L12 Ag3In was studied in r²SCAN+rVV10, from the Fermi surface, where its average plasma frequency equals 8.63 eV.